First-principles data

Mo₂NiO₇ [I4₁/amd, no. 141] by r²SCAN+U+rVV10 -> maximum local magnetic moment 1.74 Bohr magnetons, magnetization 0.00 T, energetic preference for ferromagnetism over the lowest-lying alternative ordering -2 meV per magnetic atom
AlLaMn₃N₄ [P2₁/c, no. 14] by r²SCAN -> maximum local magnetic moment 3.73 Bohr magnetons, magnetization 0.00 T, energetic preference for ferromagnetism over the lowest-lying alternative ordering -324 meV per magnetic atom
Mo₂O₅Zr [P1, no. 1] by r²SCAN -> maximum local magnetic moment 0.33 Bohr magnetons, magnetization 0.00 T, unsigned degree of spin polarisation at E_F 6 %
C₆Co₈Sn₃Ti₉ [P4/mmm, no. 123] by r²SCAN (remark: the magnetic order is undecided) -> maximum local magnetic moment 1.27 Bohr magnetons, magnetization 0.00 T, unsigned degree of spin polarisation at E_F 0.00 %, energetic preference for ferromagnetism over the lowest-lying alternative ordering -21 meV per magnetic atom
O₄OsSc [I4₁md, no. 109] by r²SCAN -> maximum local magnetic moment 1.16 Bohr magnetons, magnetization 0.00 T, energetic preference for ferromagnetism over the lowest-lying alternative ordering -216 meV per magnetic atom
CoGaAl [I4/mmm] by r²SCAN -> maximum local magnetic moment 0.73 Bohr magnetons, energetic preference for ferromagnetism over the lowest-lying alternative ordering -14 meV per magnetic atom
CuSc3O6 [R-3] by r²SCAN -> maximum local magnetic moment 1.03 Bohr magnetons, magnetization 0.00 T, energetic preference for ferromagnetism over the lowest-lying alternative ordering -6 meV per magnetic atom
O₅RuSr [P6₄22, no. 181] by r²SCAN+U (remark: the magnetic order is undecided) -> maximum local magnetic moment 0.81 Bohr magnetons, magnetization 0.03 T, energetic preference for ferromagnetism over the lowest-lying alternative ordering -7 meV per magnetic atom
B₂LaNi₂Rh₅ [Cmmm, no. 65] by GGA-PBEsol (remark: the magnetic order is undecided) -> maximum local magnetic moment 0.45 Bohr magnetons, magnetization 0.00 T, unsigned degree of spin polarisation at E_F 0.00 %, energetic preference for ferromagnetism over the lowest-lying alternative ordering -1 meV per magnetic atom
F₂NbSe [P1̄, no. 2] by r²SCAN+rVV10 -> maximum local magnetic moment 0.57 Bohr magnetons, magnetization 0.00 T, unsigned degree of spin polarisation at E_F 0.00 %, energetic preference for ferromagnetism over the lowest-lying alternative ordering -10 meV per magnetic atom
SrTiC [P4/nmm] by r²SCAN (remark: the magnetic order is undecided) -> maximum local magnetic moment 0.06 Bohr magnetons, magnetization 0.02 T, unsigned degree of spin polarisation at E_F 15 %
AlBaNi₂ [P2/m, no. 10] by r²SCAN -> maximum local magnetic moment 0.31 Bohr magnetons, magnetization 0.00 T, unsigned degree of spin polarisation at E_F 3 %